Simulation summary

Compound	Case	Method	Remark	Result
near-interface O interstitial in SiO2/Si(111)	2.9 Å deep in a-SiO2 from interface 1, 1 O + 1 Si bonded in charge state 0, 2 Si bonded in charge state -2	HSE06	one site in one model; a metastable level; this method missed its lab check	transition level above valence band of Si (0/-1) 0.60 eV; transition level below conduction band of Si (0/-1) 0.52 eV; transition level above valence band of amorphous SiO2 (0/-1) 4.14 eV; transition level below conduction band of amorphous SiO2 (0/-1) 3.34 eV
silicon vacancy (V_Si) in the vicinity of the Si(001)-HfSiO4 interface	in Si, d = 8.6 Å from interface 1 (top Si(001) face/HfSiO4), site CN = 4 (Si)	HSE06	one site in one model; this method missed its lab check	transition level above valence band of Si (+1/0) 0.11 eV; transition level below conduction band of Si (+1/0) 1.01 eV; transition level above valence band of amorphous HfSiO4 (+1/0) 2.96 eV; transition level below conduction band of amorphous HfSiO4 (+1/0) 2.94 eV
regular Si-Si bond with added H and F near the interface of Si4O5N2 on Si(001)	located in Si, interface 1 at a distance of 1.0 Å	TASK	one site in one model; one charge is only metastable; its rebonding leaves an atom further out short of a bond; the defect moves or rebonds away from this site; the same calculation in HSE06 missed its lab check	transition level above valence band of Si (+1/0) -1.19 eV